DFT results

When C_i near the SiO$_{2}$/4H-SiC(1$\bar{1}$00) interface (in SiO$_{2}$ (amorphous), d = 5.1 Å from interface 2, bonded neighbours 1 O + 1 Si and 1 O + 2 Si in charge states +2 and -2, respectively) is calculated with HSE (remark: one site in one model; a metastable level; includes a wider rearrangement of the stack; this method missed its lab check; includes rebonding), the vertical (+1 → 0) level relative to the valence band maximum of 4H-SiC is 2.86 eV, the lattice relaxation energy following the vertical +1 → 0 transition is 1.77 eV and the ΔQ (+1/0) is 22.0 amu^½ Å.